amorphous In-Ga-Zn-O (In:Ga:Zn = 1:3:2), O atom (bonded to 1 In and 2 Ga at 1.90 to 2.07 Å), quenched sample no. 7, free of defects / r2SCAN with semicore states (remark: such values missed their lab check; a learned potential made the glass) / ¹⁷O quadrupole coupling C_Q (eQV_zz/h): 4.84 MHz
amorphous indium-zinc oxide (2:1 In:Zn), O atom (bonded to 2 In and 2 Zn; 2.78 Å from the defect) at interstitial H (charge -1; as a hydroxyl; nearest metals Zn at 2.3 Å, Zn at 2.5 Å, In at 2.7 Å, In at 2.9 Å and In at 2.9 Å) / HSE06 on r2SCAN geometries (remark: such values missed their lab check; a learned potential made the glass; it may ionize in a larger cell; metals trap two of the electrons, and in HSE06 such forms are almost never as stable as charge +1; includes a lasting rearrangement of the glass) / ¹⁷O quadrupole coupling C_Q (eQV_zz/h): -1.17 MHz
amorphous InGaZnO$_{4}$ cooled from the melt at 3 K/ps, O atom (bonded to 2 In and 2 Zn; 2.17 Å from the defect) at interstitial H (charge -1; as H on metal; nearest metals In at 1.8 Å, Zn at 1.9 Å, Zn at 2.1 Å, Zn at 2.3 Å and In at 3.2 Å) / LAK on r2SCAN geometries (remark: such values missed their lab check; a learned potential made the glass; usually not the lowest form at this charge; includes a lasting rearrangement of the glass) / ¹⁷O quadrupole coupling C_Q (eQV_zz/h): 3.01 MHz
amorphous In-Zn oxide (In:Zn = 1:3), O atom (bonded to 2 In and 3 Zn; to 2 In and 2 Zn without the defect; 3.79 Å from the defect) at interstitial H (charge -1; as a hydroxyl; nearest metals Zn at 2.2 Å, Zn at 2.3 Å, In at 2.5 Å, In at 2.6 Å and In at 2.6 Å) / LAK on r2SCAN geometries (remark: such values missed their lab check; a learned potential made the glass; it may ionize in a larger cell; metals trap two of the electrons, and in HSE06 such forms are almost never as stable as charge +1; includes a lasting rearrangement of the glass; the sign means little, as η is near 1) / ¹⁷O quadrupole coupling C_Q (eQV_zz/h): -1.17 MHz